Q: What does HSE06 ΔSCF on r²SCAN+rVV10 geometries give for an N atom (in C2H6N; bonded to 2 C, and to C of the surface) of reacted Sn(NMe2)4 (split into C4H12N2Sn (with no bond to the surface), C2H6N (on Si) and C3H9N (with CH3 from the slab, with no bond to the surface)) on silylated SiO₂ (α-cristobalite, (101) face) with 2.4 –OSi(CH₃)₃ and 2.4 residual OH per nm² (coverage 0.61 per nm²) (remark: its lab check passed, but had no case like this; one of several forms of this termination; other products may be lower)?
A: The core-level N 1s binding energy (from the vacuum level of the adsorbate-free surface, calibrated to one measured line) is 404.53 eV.